First-principles data

rhombohedral TiSi4C5 in R3m was studied in LDA, where its calculated electronic band gap equals 1.08 eV.